We ran SevenNet-l3i5 (machine-learned potential) on Hf2MnRh (space group P4/mmm) (+0.8% uniaxial strain along [110]) (remark: without LO-TO splitting) and found that its highest-frequency Γ mode without LO–TO splitting is 193 cm^-1. When güggenite (MgCu2O3) is calculated with DFT (r2SCAN), the enthalpy of formation is -1.4 eV atom⁻¹.